Computed values

P-3m1 PtS2(0001) on P-3m1 La2O3(0001); r2SCAN+rVV10 with HSE06 band edges; valence band offset of PtS₂ with respect to La₂O₃ 0.62 eV; conduction band offset of PtS₂ with respect to La₂O₃ -3.45 eV
P3121 Te(10-10) on Fm-3m KBr(100); r2SCAN+rVV10 with HSE06 band edges; valence band offset of Te with respect to KBr 2.24 eV; conduction band offset of Te with respect to KBr -2.86 eV
orthorhombic Si₂N₂O(110)/cubic TaC(100) stack; r2SCAN+rVV10 (remark: this method missed its lab check); out-of-plane high-frequency dielectric constant of the film 3.20
tetragonal BaZrN₂(001)/orthorhombic YF₃(010) stack; r2SCAN+rVV10; ideal work of separation (W_sep) 0.43 J/m²; shortest nearest-neighbour distance across the interface 2.69 angstrom; interface dipole potential -0.44 eV
largely disordered Rh₃Y/a-ZrO₂ gate stack, interfacial oxygen 7 nm⁻²; r²SCAN (remark: a learned potential made the glass); separated-electrode WF 3.899 eV
RhO2 on 3C-SiC(001); r2SCAN with HSE06 band edges (remark: this method failed its lab check); n-type SBH -0.12 eV; p-type SBH 2.34 eV
1L-SnO contacted by Sc(0001); r2SCAN+rVV10; unrelaxed work of separation W_sep 1.401 J/m²; interlayer distance 2.656 angstrom; contact work function 3.730 eV; VL shift on addition of the two-dimensional layer 0.141 eV
ScGa₂/SiGe(001); r2SCAN with HSE06 band edges (remark: this method failed its lab check); n-type SBH 0.38 eV; p-type SBH 0.65 eV
AlSb/AlP₁₋ₓSbₓ (x = 0.8125) heterojunction, strained to GaSb (001); HSE06 + SOC; conduction band offset of AlP₀.₁₈₇₅Sb₀.₈₁₂₅ with respect to AlSb -0.251 eV; valence band offset of AlSb with respect to AlP₀.₁₈₇₅Sb₀.₈₁₂₅ 0.102 eV; calculated bandgap of AlSb 1.456 eV; calculated bandgap of AlP₀.₁₈₇₅Sb₀.₈₁₂₅ 1.307 eV
orthorhombic Ca₃GeO(100)/rhombohedral AlF₃(101̄4) stack; r2SCAN+rVV10; ideal work of separation (W_sep) 1.05 J/m²; shortest nearest-neighbour distance across the interface 2.28 angstrom; interface dipole potential -3.15 eV
CsCl-type TmTl(100)/tetragonal AgYTe₂(001) stack; r2SCAN+rVV10 (remark: this method failed a lab check: work of separation); ideal work of separation (W_sep) 1.70 J/m²
V₃Sn/diamond(001); r²SCAN; interface energy per unit area 3.04 J/m²